Relaxed structures from a DFT study of Co on Si's site near the interface of pseudomorphic Si0.75Ge0.25 on Si(001)

They can include metastable forms and reference structures, such as a clean host or a free molecule. Learned potentials proposed many of the starting structures, and made any amorphous part.

A periodic cell (CoGe60Si419, net moment 1 μB), relaxed in HSE06:
480
Lattice="12.174 12.174 0 -12.174 12.174 0 0 0 32.9198" pbc="T T T"
Si -0.611 1.855 0.689
Ge -1.831 5.475 0.711
Si 1.83 6.684 0.706
Si -6.706 7.926 0.703
Si 5.469 7.927 0.703
Ge -3.054 9.135 0.71
Ge 9.121 9.135 0.711
Ge 0.631 10.308 0.686
Si -7.905 11.565 0.712
Si 4.271 11.566 0.712
Si -4.26 12.773 0.682
Si 7.914 12.774 0.683
Si -0.61 14.029 0.688
Si -9.137 15.205 0.708
Si 3.038 15.206 0.708
Si -5.495 16.462 0.686
Si 6.679 16.463 0.686
Ge -1.83 17.647 0.711
Si 1.83 18.856 0.706
Ge 0.63 22.481 0.688
Ge 0.013 0.025 2.083
Si -1.206 3.633 2.102
Si 2.405 4.849 2.057
Si -6.069 6.11 2.052
Si 6.107 6.11 2.05
Si -2.424 7.31 2.118
Si 1.231 8.478 2.105
Si -7.319 9.738 2.084
Si 4.856 9.74 2.084
Si -3.705 10.979 2.083
Si 8.47 10.98 2.084
Ge 0.014 12.2 2.083
Si -8.515 13.388 2.077
Si 3.661 13.39 2.076
Ge -4.863 14.617 2.079
Ge 7.31 14.619 2.079
Si -1.203 15.806 2.103
Si 2.406 17.023 2.058
Si -2.422 19.483 2.117
Si 1.231 20.65 2.105
Ge 4.249 5.496 3.434
Si -4.264 6.711 3.435
Ge 4.249 17.67 3.438
Si -4.262 18.885 3.433
Si -3.01 3.03 3.475
Si 0.602 4.275 3.457
Si -0.593 7.894 3.473
Si -9.134 9.133 3.463
Si 3.039 9.138 3.463
Si -5.506 10.352 3.457
Si 6.669 10.355 3.458
Ge -1.869 11.569 3.491
Ge 10.305 11.569 3.494
Si -10.309 12.782 3.464
Si 1.866 12.786 3.463
Si -6.704 13.968 3.458
Si 5.469 13.972 3.459
Si -3.008 15.202 3.474
Si 0.604 16.449 3.459
Si -0.592 20.065 3.474
Si 3.609 7.321 4.835
Si -4.882 8.517 4.787
Si 7.296 8.518 4.784
Si -1.203 9.71 4.823
Si -9.708 10.971 4.819
Si 2.467 10.977 4.82
Si -6.085 12.174 4.835
Si 6.089 12.18 4.835
Ge -3.638 17.053 4.849
Si 3.61 19.493 4.842
Si -1.2 21.881 4.823
Ge 1.208 2.433 4.866
Ge -3.644 4.879 4.853
Si 0.003 6.077 4.852
Si -2.451 13.417 4.891
Si 9.719 13.42 4.892
Ge 1.213 14.608 4.869
Ge -7.304 15.798 4.872
Ge 4.869 15.8 4.88
Si 0.008 18.251 4.856
Si -1.792 5.464 6.25
Si 1.82 6.683 6.218
Ge -6.694 7.882 6.208
Ge 5.48 7.885 6.198
Ge -3.041 9.08 6.2
Ge 0.616 10.374 6.217
Si -7.913 11.611 6.194
Si 4.261 11.623 6.195
Si -4.284 12.81 6.217
Si 7.886 12.819 6.221
Si 1.823 18.855 6.229
Ge -3.038 21.254 6.199
Ge 0.619 22.538 6.22
Si -0.642 1.823 6.27
Si 3.029 3.046 6.28
Si -0.638 13.998 6.27
Si 3.03 15.224 6.29
Si -5.464 16.424 6.258
Si 6.707 16.426 6.268
Si -1.787 17.637 6.25
Si -0.004 0.022 7.64
Si -1.219 3.649 7.635
Si 2.427 4.877 7.613
Si -2.456 7.247 7.615
Si 1.203 8.502 7.571
Ge -7.292 9.786 7.601
Ge 4.884 9.793 7.588
Ge -3.632 10.975 7.616
Ge 8.544 10.981 7.61
Si -0.001 12.203 7.648
Si -8.52 13.392 7.609
Si 3.657 13.399 7.624
Si -4.865 14.608 7.61
Si 7.303 14.613 7.625
Si -1.21 15.822 7.636
Si 2.429 17.052 7.63
Si -6.093 18.224 7.614
Si 6.08 18.224 7.631
Si -2.449 19.421 7.614
Si 1.209 20.672 7.586
Si 0.612 4.266 8.99
Si 4.261 5.443 8.974
Si -4.268 6.646 8.98
Ge -0.624 7.922 8.995
Ge 3.001 9.156 8.981
Si -5.462 10.355 9.005
Si 6.712 10.362 8.994
Si -1.797 11.575 9.033
Si 10.377 11.575 9.03
Si -10.342 12.796 8.979
Si 1.834 12.805 8.994
Si -6.694 14.017 8.959
Si 5.476 14.027 8.987
Si -3.043 15.196 8.987
Si 9.127 15.203 9
Si 0.612 16.44 9.007
Si 4.262 17.617 8.996
Si -4.269 18.82 8.964
Ge -0.621 20.089 9.006
Ge 3.006 21.32 9.007
Si 1.248 2.446 10.336
Si -7.305 15.805 10.349
Si -3.682 17.012 10.332
Si -3.683 4.842 10.36
Si 0.022 6.078 10.366
Ge 3.655 7.28 10.376
Ge -4.858 8.503 10.382
Ge 7.319 8.506 10.359
Si -1.217 9.761 10.42
Si -9.8 10.991 10.38
Si 2.376 10.985 10.376
Ge -6.058 12.204 10.378
Ge 6.118 12.198 10.385
Si -2.445 13.387 10.375
Si 9.735 13.389 10.374
Si 1.254 14.627 10.364
Si 4.868 15.817 10.389
Si 0.021 18.249 10.391
Ge 3.657 19.442 10.416
Si -1.226 21.933 10.418
Ge -0.573 1.801 11.748
Si 3.046 3.047 11.72
Ge -1.844 5.513 11.738
Si -5.486 16.421 11.714
Ge -1.866 17.679 11.737
Si 1.81 6.678 11.761
Si -6.675 7.875 11.803
Si 5.494 7.872 11.766
Si -3.037 9.165 11.786
Si 9.127 9.155 11.784
Si 0.616 10.331 11.78
Ge -7.954 11.591 11.771
Ge 4.221 11.565 11.772
Si -4.23 12.811 11.797
Si 7.956 12.802 11.794
Ge -0.582 13.966 11.752
Si 3.046 15.224 11.766
Si 6.692 16.432 11.759
Si 1.804 18.843 11.8
Si 0.604 22.515 11.774
Si 2.545 4.891 13.075
Si 6.007 6.022 13.089
Si -2.473 7.342 13.146
Si 1.256 8.505 13.13
Si -8.568 13.439 13.149
Si -4.867 14.646 13.128
Si 7.343 14.635 13.13
Si -2.528 19.494 13.146
Si 1.221 20.692 13.128
Ge -1.164 3.679 13.184
Ge -7.303 9.718 13.188
Ge 4.879 9.687 13.19
Si -3.649 10.978 13.158
Si 8.527 10.968 13.159
Si 0.016 12.126 13.168
Si 3.618 13.408 13.153
Ge -1.223 15.83 13.182
Si 2.447 17.034 13.155
Si 6.097 18.238 13.164
Si 0.012 24.309 13.168
Si -3.052 3.09 14.54
Si 0.747 4.291 14.514
Co 4.264 5.476 14.529
Si -4.27 6.717 14.531
Ge -0.611 7.943 14.515
Si -1.821 11.556 14.522
Si 10.352 11.555 14.521
Si 1.843 12.714 14.525
Si -10.345 12.755 14.521
Ge 5.49 14.005 14.529
Ge -6.733 14.105 14.54
Si -3.093 15.252 14.542
Si 0.649 16.418 14.527
Si 4.263 17.652 14.53
Si -4.357 18.846 14.52
Ge -0.65 20.105 14.511
Si 3.05 9.009 14.572
Si 6.729 10.349 14.555
Si -5.457 10.392 14.556
Si 3.006 21.278 14.556
Ge 1.247 2.431 15.921
Si -3.656 4.9 15.91
Ge 0.043 6.072 15.933
Si -4.867 8.545 15.905
Si 7.295 8.508 15.906
Si -1.226 9.771 15.926
Si -9.747 10.946 15.903
Si 2.45 10.889 15.902
Si 6.087 12.146 15.925
Si -6.11 12.205 15.923
Ge -2.461 13.398 15.911
Ge 9.722 13.401 15.912
Ge 1.237 14.57 15.921
Si 4.876 15.855 15.924
Si -3.685 17.064 15.911
Ge 0.014 18.237 15.932
Si 3.655 19.469 15.908
Si -1.237 21.941 15.926
Si 3.69 7.191 15.986
Si -7.336 15.961 16.004
Si -0.61 1.837 17.312
Si -1.837 5.467 17.292
Si -6.693 7.924 17.265
Si 5.49 7.918 17.305
Si -3.045 9.135 17.279
Si 9.119 9.122 17.276
Si 0.612 10.35 17.279
Si 4.255 11.544 17.274
Si -7.928 11.567 17.273
Si -4.302 12.78 17.308
Si 7.88 12.77 17.305
Si -0.619 14 17.317
Si -9.108 15.231 17.344
Si 3.079 15.223 17.302
Si -5.47 16.459 17.322
Si 6.702 16.451 17.278
Si -1.862 17.639 17.292
Si 1.861 18.875 17.308
Si 0.603 22.532 17.276
Si 1.858 6.7 17.354
Si -6.086 6.1 18.639
Si -2.432 7.308 18.641
Si -7.307 9.743 18.636
Si 8.512 10.945 18.65
Si 3.662 13.38 18.642
Si 7.297 14.616 18.644
Si -2.437 19.479 18.647
Si 1.221 20.707 18.643
Si 0 0.002 18.652
Si -1.226 3.656 18.665
Si 2.431 4.867 18.701
Si 6.099 6.104 18.68
Si 1.215 8.538 18.668
Si 4.87 9.742 18.66
Si -3.664 10.952 18.65
Si 0.001 12.169 18.653
Si -8.515 13.381 18.666
Si -4.873 14.613 18.666
Si -1.231 15.828 18.66
Si 2.444 17.041 18.66
Si 0.595 4.262 20.035
Si 4.269 5.484 20.034
Si -4.26 6.702 20.004
Si -0.614 7.916 20.015
Si -9.13 9.139 20.006
Si 3.044 9.139 20.022
Si -5.486 10.345 20.01
Si 6.694 10.348 20.021
Si -1.831 11.561 20.008
Si 10.343 11.561 20.005
Si -10.351 12.782 20.017
Si 1.83 12.785 20.006
Si -6.695 13.999 20.025
Si 5.479 13.998 20.01
Si -3.046 15.214 20.026
Si 9.121 15.214 20.014
Si 0.606 16.439 20.008
Si 4.27 17.658 20.011
Si -4.25 18.88 20.031
Si -0.606 20.088 20.001
Si 1.212 2.432 21.38
Si -3.657 4.873 21.367
Si -0.007 6.094 21.382
Si 3.651 7.311 21.383
Si -4.873 8.522 21.37
Si 7.305 8.528 21.385
Si -1.225 9.74 21.374
Si -9.738 10.958 21.375
Si 2.436 10.965 21.376
Si -6.084 12.171 21.376
Si 6.09 12.178 21.375
Si -2.434 13.385 21.375
Si 9.735 13.387 21.369
Si 1.216 14.611 21.366
Si -7.303 15.826 21.385
Si 4.87 15.827 21.369
Si -3.65 17.045 21.38
Si 0.001 18.265 21.368
Si 3.652 19.484 21.366
Si -1.218 21.912 21.367
Si -0.615 1.822 22.734
Si 3.04 3.045 22.736
Si -1.834 5.48 22.734
Si 1.823 6.701 22.738
Si -6.698 7.914 22.73
Si 5.478 7.917 22.74
Si -3.049 9.132 22.734
Si 9.134 9.134 22.737
Si 0.606 10.351 22.73
Si -7.914 11.567 22.734
Si 4.262 11.571 22.734
Si -4.259 12.778 22.736
Si 7.915 12.782 22.736
Si -0.607 13.999 22.73
Si 3.042 15.222 22.727
Si -5.475 16.434 22.74
Si 6.695 16.435 22.73
Si -1.821 17.653 22.733
Si 1.827 18.874 22.728
Si 0.606 22.521 22.73
Si -1.221 3.652 24.091
Si 2.431 4.872 24.094
Si -6.089 6.087 24.089
Si 6.087 6.088 24.096
Si -2.44 7.305 24.093
Si 1.214 8.527 24.094
Si -7.305 9.74 24.091
Si 4.869 9.745 24.094
Si -3.653 10.956 24.098
Si 8.524 10.959 24.097
Si -0.001 12.176 24.093
Si 12.171 12.172 24.093
Si -8.523 13.393 24.093
Si 3.651 13.397 24.09
Si -4.867 14.606 24.094
Si 7.305 14.61 24.091
Si -1.215 15.826 24.091
Si 2.433 17.047 24.087
Si -2.433 19.478 24.093
Si 1.216 20.697 24.09
Si -9.132 9.133 25.448
Si 5.478 14.002 25.449
Si 4.259 17.653 25.448
Si -3.045 3.043 25.453
Si 0.605 4.263 25.451
Si 4.259 5.479 25.451
Si -4.264 6.695 25.452
Si -0.613 7.915 25.452
Si 3.042 9.136 25.451
Si -5.481 10.347 25.453
Si 6.696 10.349 25.454
Si -1.826 11.567 25.455
Si 10.348 11.567 25.457
Si -10.351 12.785 25.451
Si 1.826 12.787 25.45
Si -6.696 13.999 25.451
Si -3.042 15.215 25.452
Si 0.61 16.437 25.451
Si -4.259 18.869 25.453
Si -0.609 20.087 25.453
Si 1.216 2.438 26.811
Si -3.656 4.867 26.811
Si -0.004 6.089 26.812
Si 3.65 7.307 26.806
Si -4.87 8.521 26.811
Si 7.306 8.521 26.81
Si -1.218 9.741 26.813
Si -9.74 10.959 26.808
Si 2.435 10.962 26.81
Si -6.091 12.174 26.811
Si 6.085 12.176 26.81
Si -2.434 13.393 26.816
Si 9.739 13.394 26.816
Si 1.218 14.613 26.811
Si -7.305 15.826 26.808
Si 4.869 15.827 26.807
Si -3.654 17.04 26.811
Si -0.001 18.261 26.812
Si 3.65 19.48 26.805
Si -1.217 21.913 26.813
Si -0.608 1.831 28.175
Si 3.044 3.046 28.169
Si -1.83 5.475 28.17
Si 1.826 6.699 28.168
Si -6.698 7.91 28.164
Si 5.478 7.91 28.164
Si -3.045 9.133 28.171
Si 9.13 9.132 28.172
Si 0.611 10.35 28.169
Si -7.917 11.567 28.172
Si 4.259 11.568 28.172
Si -4.266 12.783 28.17
Si 7.909 12.783 28.171
Si -0.607 14.004 28.174
Si 3.046 15.22 28.169
Si -5.482 16.432 28.171
Si 6.691 16.432 28.171
Si -1.829 17.648 28.17
Si 1.827 18.873 28.168
Si 0.611 22.523 28.169
Si -1.219 3.655 29.538
Si 2.436 4.874 29.526
Si 6.078 6.084 29.526
Si -2.441 7.302 29.525
Si 1.221 8.526 29.528
Si -7.303 9.735 29.521
Si 4.872 9.736 29.521
Si -3.654 10.96 29.532
Si 8.52 10.96 29.531
Si -12.169 12.176 29.528
Si 0.005 12.176 29.528
Si -8.523 13.396 29.532
Si 3.653 13.396 29.532
Si -4.877 14.605 29.532
Si 7.298 14.606 29.533
Si -1.218 15.827 29.538
Si 2.437 17.048 29.526
Si 6.077 18.258 29.526
Si -2.441 19.474 29.525
Si 1.221 20.699 29.528
Si 0.616 4.266 30.89
Si 4.255 5.48 30.897
Si -4.273 6.697 30.881
Si -0.61 7.908 30.875
Si -9.12 9.125 30.887
Si 3.055 9.125 30.887
Si -5.485 10.349 30.886
Si 6.691 10.35 30.886
Si -1.823 11.574 30.883
Si 10.351 11.574 30.884
Si -10.347 12.784 30.893
Si 1.829 12.784 30.892
Si -6.701 14.001 30.9
Si 5.474 14.002 30.901
Si -3.05 15.213 30.89
Si 9.123 15.214 30.891
Si 0.617 16.439 30.889
Si 4.255 17.654 30.897
Si -4.273 18.87 30.881
Si -0.61 20.081 30.875
Si -3.681 4.867 32.234
Si 0.019 6.099 32.242
Si -4.901 8.515 32.239
Si 7.274 8.515 32.239
Si -1.221 9.735 32.216
Si -9.7 10.96 32.237
Si 2.476 10.961 32.236
Si -3.68 17.04 32.234
Si 0.02 18.271 32.242
Si -1.221 21.909 32.216
Si 1.22 2.438 32.252
Si 3.65 7.304 32.264
Si -6.089 12.171 32.255
Si 6.086 12.171 32.255
Si -2.431 13.392 32.256
Si 9.742 13.393 32.256
Si 1.221 14.612 32.252
Si -7.319 15.828 32.261
Si 4.856 15.828 32.261
Si 3.649 19.478 32.264

A periodic cell (CoGe60Si419, charge -1, net moment 2 μB), relaxed in HSE06:
480
Lattice="12.174 12.174 0 -12.174 12.174 0 0 0 32.9198" pbc="T T T"
Si -0.611 1.855 0.69
Ge -1.831 5.475 0.713
Si 1.829 6.683 0.707
Si -6.706 7.927 0.704
Si 5.469 7.926 0.705
Ge -3.054 9.135 0.712
Ge 9.12 9.135 0.712
Ge 0.63 10.307 0.688
Si -7.906 11.566 0.712
Si 4.271 11.564 0.712
Si -4.26 12.774 0.684
Si 7.914 12.773 0.684
Si -0.61 14.029 0.69
Si -9.137 15.206 0.709
Si 3.038 15.205 0.709
Si -5.495 16.462 0.688
Si 6.678 16.462 0.687
Ge -1.83 17.648 0.713
Si 1.83 18.857 0.707
Ge 0.63 22.482 0.689
Ge 0.012 0.026 2.086
Si -1.205 3.632 2.105
Si 2.405 4.849 2.059
Si -6.069 6.11 2.052
Si 6.106 6.11 2.053
Si -2.424 7.31 2.12
Si 1.231 8.477 2.108
Si -7.321 9.739 2.083
Si 4.856 9.738 2.086
Si -3.705 10.98 2.085
Si 8.469 10.979 2.086
Ge 0.014 12.199 2.086
Si -8.515 13.389 2.079
Si 3.662 13.388 2.076
Ge -4.864 14.618 2.082
Ge 7.31 14.618 2.08
Si -1.203 15.806 2.105
Si 2.406 17.023 2.058
Si -2.422 19.483 2.119
Si 1.231 20.651 2.107
Ge 4.248 5.496 3.438
Si -4.266 6.71 3.436
Ge 4.248 17.67 3.439
Si -4.263 18.885 3.436
Si -3.011 3.029 3.477
Si 0.602 4.275 3.46
Si -0.593 7.893 3.477
Si -9.135 9.136 3.465
Si 3.04 9.135 3.466
Si -5.509 10.355 3.456
Si 6.669 10.353 3.461
Ge -1.869 11.568 3.496
Ge 10.304 11.568 3.497
Si -10.309 12.785 3.467
Si 1.869 12.783 3.463
Si -6.706 13.97 3.461
Si 5.469 13.969 3.461
Si -3.009 15.203 3.478
Si 0.605 16.449 3.46
Si -0.592 20.066 3.475
Si 3.61 7.32 4.841
Si -4.886 8.519 4.784
Si 7.295 8.516 4.789
Si -1.201 9.708 4.828
Si -9.707 10.974 4.823
Si 2.468 10.975 4.823
Si -6.086 12.176 4.838
Si 6.088 12.176 4.84
Si 3.609 19.494 4.841
Si -1.2 21.881 4.826
Ge 1.208 2.434 4.871
Ge -3.644 4.878 4.854
Si 0.004 6.077 4.857
Si -2.453 13.418 4.896
Si 9.717 13.418 4.895
Ge 1.216 14.606 4.866
Ge -7.305 15.799 4.879
Ge 4.869 15.798 4.879
Ge -3.64 17.053 4.854
Si 0.007 18.252 4.857
Si 1.821 6.681 6.225
Ge -6.696 7.884 6.207
Ge 5.48 7.883 6.207
Ge -3.048 9.083 6.196
Ge 0.621 10.367 6.224
Si -7.914 11.617 6.2
Si 4.262 11.616 6.202
Si -4.288 12.816 6.223
Si 7.885 12.814 6.226
Si 1.823 18.857 6.229
Ge -3.038 21.253 6.202
Ge 0.619 22.542 6.223
Si -0.644 1.824 6.273
Si 3.028 3.05 6.288
Si -1.793 5.464 6.252
Si -0.632 13.994 6.267
Si 3.031 15.222 6.29
Si -5.465 16.427 6.265
Si 6.707 16.423 6.269
Si -1.787 17.638 6.253
Si -0.003 0.027 7.645
Si -1.22 3.649 7.639
Si 2.428 4.878 7.626
Si -2.465 7.251 7.608
Si 1.208 8.497 7.583
Ge -7.293 9.789 7.603
Ge 4.88 9.787 7.602
Ge -3.635 10.978 7.617
Ge 8.539 10.975 7.617
Si 0.001 12.201 7.648
Si -8.518 13.398 7.621
Si 3.656 13.396 7.625
Si -4.869 14.613 7.62
Si 7.301 14.609 7.627
Si -1.203 15.819 7.63
Si 2.43 17.052 7.627
Si -6.095 18.224 7.628
Si 6.078 18.224 7.628
Si -2.45 19.421 7.619
Si 1.21 20.674 7.588
Si 0.607 4.266 8.998
Si 4.261 5.443 8.992
Si -4.274 6.647 8.977
Ge -0.637 7.922 8.987
Ge 3.008 9.135 9.005
Si 6.712 10.347 9.007
Si -5.464 10.36 9.008
Si -1.797 11.575 9.031
Si 10.376 11.575 9.03
Si -10.344 12.808 8.989
Si 1.836 12.799 8.996
Si -6.7 14.034 8.981
Si 5.475 14.021 8.99
Si -3.031 15.195 8.98
Si 9.123 15.202 9.001
Si 0.617 16.439 9.005
Si 4.261 17.616 8.995
Si -4.266 18.82 8.973
Ge -0.618 20.09 9.008
Ge 3.006 21.325 9.01
Si -3.665 17.004 10.326
Si 1.259 2.458 10.356
Si -3.694 4.842 10.357
Si 0.002 6.086 10.359
Ge 3.656 7.262 10.419
Ge -4.858 8.504 10.38
Ge 7.304 8.491 10.385
Si -1.221 9.761 10.416
Si -9.797 11 10.382
Si 2.376 10.979 10.379
Ge -6.057 12.209 10.382
Ge 6.113 12.189 10.389
Si -2.442 13.387 10.37
Si 9.732 13.386 10.376
Si 1.255 14.624 10.362
Si -7.306 15.819 10.386
Si 4.864 15.814 10.387
Si 0.03 18.249 10.389
Ge 3.661 19.444 10.414
Si -1.223 21.936 10.42
Ge -0.58 1.805 11.749
Ge -1.859 5.507 11.736
Si -5.452 16.428 11.715
Ge -1.854 17.684 11.735
Si 3.028 3.1 11.763
Si 1.771 6.669 11.761
Si 5.509 7.811 11.818
Si -6.675 7.881 11.803
Si -3.037 9.162 11.785
Si 9.133 9.153 11.784
Si 0.609 10.334 11.778
Ge 4.221 11.545 11.78
Ge -7.956 11.609 11.778
Si -4.222 12.808 11.796
Si 7.951 12.797 11.794
Ge -0.582 13.969 11.751
Si 3.045 15.218 11.766
Si 6.683 16.43 11.757
Si 1.812 18.845 11.799
Si 0.608 22.521 11.775
Si 2.474 4.935 13.137
Si -2.478 7.338 13.144
Si 1.243 8.509 13.123
Si -4.854 14.641 13.122
Si 7.316 14.625 13.13
Si 1.246 20.702 13.127
Ge -1.217 3.665 13.189
Ge -7.294 9.73 13.186
Ge 4.876 9.66 13.196
Si -3.644 10.975 13.156
Si 8.525 10.963 13.16
Si 0.011 12.128 13.166
Si 3.608 13.396 13.151
Si -8.565 13.463 13.153
Ge -1.219 15.834 13.18
Si 2.45 17.033 13.153
Si -6.091 18.145 13.161
Si 6.094 18.239 13.162
Si -2.477 19.508 13.151
Si 0.014 24.315 13.169
Si 0.675 4.284 14.491
Co 4.264 5.479 14.506
Si -4.273 6.712 14.531
Ge -0.618 7.941 14.515
Si -1.821 11.555 14.523
Si 10.353 11.556 14.519
Si 1.832 12.718 14.525
Si -10.342 12.767 14.521
Ge 5.472 13.994 14.53
Ge -6.714 14.099 14.543
Si -3.086 15.253 14.542
Si 9.084 15.251 14.539
Si 0.652 16.423 14.527
Si 4.263 17.651 14.531
Si -4.285 18.854 14.503
Ge -0.614 20.12 14.51
Si 3.029 9.015 14.577
Si 6.726 10.337 14.555
Si -5.447 10.388 14.557
Si 3.022 21.288 14.556
Ge 1.248 2.451 15.911
Si -3.669 4.894 15.91
Ge 0.021 6.065 15.933
Si -4.864 8.541 15.903
Si 7.297 8.492 15.899
Si -1.229 9.77 15.925
Si 2.441 10.895 15.896
Si -9.744 10.955 15.9
Si 6.084 12.138 15.923
Si -6.101 12.201 15.916
Ge -2.458 13.399 15.91
Ge 9.721 13.4 15.912
Ge 1.234 14.575 15.919
Si 4.87 15.851 15.922
Si -3.657 17.071 15.913
Ge 0.026 18.245 15.932
Si 3.66 19.473 15.907
Si -1.233 21.943 15.926
Si 3.633 7.173 15.955
Si -7.271 15.985 15.966
Si -0.603 1.842 17.305
Si -1.852 5.467 17.293
Si -6.69 7.927 17.265
Si 5.46 7.892 17.264
Si -3.046 9.134 17.28
Si 9.115 9.119 17.27
Si 0.608 10.352 17.279
Si 4.251 11.536 17.27
Si -7.923 11.575 17.268
Si -4.298 12.777 17.307
Si 7.879 12.765 17.303
Si -0.618 14.001 17.318
Si 3.077 15.221 17.302
Si -9.074 15.262 17.297
Si -5.441 16.449 17.321
Si 6.693 16.449 17.28
Si -1.844 17.64 17.295
Si 1.869 18.877 17.309
Si 0.605 22.537 17.274
Si 1.833 6.71 17.351
Si 0.001 0.007 18.648
Si -6.088 6.101 18.64
Si -2.439 7.306 18.644
Si -7.307 9.749 18.633
Si 4.87 9.72 18.639
Si 8.512 10.941 18.647
Si -3.662 10.952 18.65
Si -8.514 13.406 18.64
Si 3.662 13.375 18.639
Si 7.295 14.613 18.642
Si -2.434 19.48 18.644
Si 1.224 20.71 18.641
Si -1.228 3.655 18.661
Si 2.433 4.871 18.68
Si 6.099 6.102 18.66
Si 1.2 8.539 18.67
Si 0 12.17 18.653
Si -4.858 14.612 18.669
Si -1.222 15.829 18.664
Si 2.447 17.041 18.661
Si 0.601 4.263 20.022
Si 4.27 5.484 20.019
Si -4.264 6.703 20.006
Si -0.623 7.918 20.018
Si -9.128 9.142 20.004
Si 3.043 9.135 20.011
Si -5.486 10.347 20.008
Si 6.688 10.34 20.009
Si -1.831 11.561 20.009
Si 10.344 11.561 20.001
Si -10.343 12.793 20.003
Si 1.83 12.783 20.005
Si -6.694 14.004 20.013
Si 5.478 13.996 20.008
Si -3.037 15.212 20.03
Si 9.121 15.213 20.011
Si 0.612 16.439 20.011
Si 4.27 17.658 20.014
Si -4.255 18.88 20.019
Si -0.604 20.09 19.999
Si 1.213 2.434 21.373
Si -3.657 4.872 21.365
Si -0.005 6.092 21.375
Si 3.652 7.309 21.373
Si -4.876 8.524 21.371
Si 7.306 8.526 21.378
Si -1.229 9.741 21.377
Si -9.736 10.966 21.366
Si 2.438 10.96 21.37
Si -6.086 12.176 21.37
Si 6.089 12.171 21.368
Si -2.429 13.384 21.379
Si 9.734 13.386 21.366
Si 1.22 14.609 21.367
Si -7.303 15.829 21.375
Si 4.872 15.825 21.368
Si -3.651 17.047 21.374
Si 0.002 18.267 21.367
Si 3.651 19.486 21.366
Si -1.216 21.913 21.364
Si -0.614 1.823 22.728
Si 3.041 3.047 22.73
Si -1.832 5.48 22.729
Si 1.824 6.7 22.731
Si -6.699 7.915 22.731
Si 5.478 7.916 22.734
Si -3.053 9.133 22.736
Si 9.134 9.134 22.732
Si 0.607 10.35 22.727
Si -7.912 11.57 22.73
Si 4.262 11.569 22.73
Si -4.26 12.78 22.733
Si 7.913 12.779 22.731
Si -0.602 13.998 22.733
Si 3.044 15.221 22.727
Si -5.476 16.435 22.734
Si 6.696 16.434 22.73
Si -1.823 17.654 22.729
Si 1.827 18.875 22.727
Si 0.609 22.526 22.724
Si -1.221 3.652 24.088
Si 2.432 4.872 24.089
Si -6.089 6.087 24.088
Si 6.086 6.088 24.091
Si -2.439 7.304 24.09
Si 1.215 8.525 24.09
Si -7.306 9.743 24.089
Si 4.87 9.742 24.09
Si -3.656 10.958 24.098
Si 8.524 10.957 24.094
Si 0.002 12.173 24.093
Si 12.171 12.174 24.089
Si -8.523 13.395 24.089
Si 3.652 13.395 24.088
Si -4.868 14.608 24.09
Si 7.306 14.607 24.088
Si -1.215 15.827 24.089
Si 2.434 17.047 24.086
Si -2.433 19.479 24.089
Si 1.216 20.701 24.087
Si 0.606 4.263 25.448
Si 4.259 5.479 25.448
Si -0.612 7.915 25.449
Si -9.132 9.135 25.447
Si 3.042 9.135 25.448
Si -10.35 12.786 25.448
Si -6.696 14 25.448
Si 5.479 14 25.448
Si -3.042 15.216 25.449
Si 9.13 15.216 25.45
Si 0.61 16.438 25.449
Si 4.259 17.653 25.447
Si -4.259 18.869 25.449
Si -0.609 20.089 25.45
Si -4.263 6.694 25.45
Si -5.483 10.348 25.453
Si 6.696 10.348 25.451
Si -1.826 11.567 25.453
Si 10.348 11.567 25.454
Si 1.828 12.786 25.451
Si 1.216 2.439 26.809
Si -3.656 4.866 26.809
Si -0.003 6.088 26.81
Si 3.65 7.306 26.804
Si -4.87 8.521 26.809
Si 7.306 8.521 26.808
Si -1.218 9.74 26.811
Si -9.74 10.961 26.807
Si 2.436 10.96 26.809
Si -6.092 12.175 26.811
Si 6.085 12.174 26.809
Si -2.434 13.393 26.814
Si 9.739 13.393 26.814
Si 1.218 14.613 26.81
Si -7.305 15.826 26.807
Si 4.869 15.826 26.806
Si -3.654 17.04 26.809
Si -0.001 18.263 26.81
Si 3.65 19.481 26.804
Si -1.217 21.914 26.811
Si -0.607 1.831 28.173
Si 3.044 3.046 28.168
Si -1.83 5.475 28.169
Si 1.826 6.699 28.166
Si -6.697 7.91 28.163
Si 5.478 7.91 28.162
Si -3.045 9.133 28.17
Si 9.13 9.132 28.171
Si 0.611 10.35 28.167
Si -7.917 11.568 28.172
Si 4.26 11.567 28.171
Si -4.265 12.783 28.169
Si 7.909 12.783 28.17
Si -0.606 14.005 28.173
Si 3.046 15.22 28.169
Si -5.482 16.432 28.169
Si 6.691 16.432 28.17
Si -1.829 17.649 28.168
Si 1.827 18.873 28.167
Si 0.611 22.524 28.168
Si 0.004 0.003 29.527
Si -1.219 3.655 29.537
Si 2.436 4.874 29.526
Si 6.078 6.084 29.526
Si -2.442 7.301 29.524
Si 1.221 8.525 29.527
Si -7.303 9.736 29.521
Si 4.873 9.735 29.521
Si -3.654 10.96 29.531
Si 8.521 10.96 29.531
Si 0.005 12.176 29.527
Si -8.523 13.397 29.532
Si 3.652 13.395 29.532
Si -4.876 14.606 29.532
Si 7.298 14.606 29.532
Si -1.218 15.828 29.537
Si 2.437 17.048 29.526
Si 6.077 18.258 29.526
Si -2.441 19.474 29.524
Si 1.221 20.699 29.527
Si 0.616 4.266 30.89
Si 4.255 5.48 30.897
Si -4.273 6.697 30.881
Si -0.611 7.908 30.875
Si -9.12 9.126 30.887
Si 3.054 9.125 30.887
Si -5.484 10.35 30.886
Si 6.691 10.348 30.886
Si -1.823 11.574 30.884
Si 10.351 11.574 30.884
Si -10.347 12.785 30.892
Si 1.829 12.783 30.892
Si -6.701 14.002 30.901
Si 5.474 14.001 30.901
Si -3.05 15.213 30.891
Si 9.123 15.214 30.891
Si 0.617 16.439 30.89
Si 4.255 17.654 30.896
Si -4.272 18.87 30.881
Si -0.61 20.082 30.875
Si -3.681 4.867 32.235
Si 0.019 6.098 32.243
Si -4.901 8.515 32.239
Si 7.274 8.514 32.239
Si -1.221 9.735 32.217
Si -9.7 10.961 32.237
Si 2.475 10.96 32.237
Si -3.68 17.04 32.235
Si 0.02 18.272 32.243
Si -1.221 21.909 32.217
Si 1.219 2.439 32.253
Si 3.649 7.304 32.265
Si -6.089 12.171 32.256
Si 6.087 12.17 32.255
Si -2.431 13.393 32.257
Si 9.742 13.392 32.257
Si 1.22 14.612 32.252
Si -7.319 15.828 32.262
Si 4.856 15.828 32.261
Si 3.649 19.478 32.264
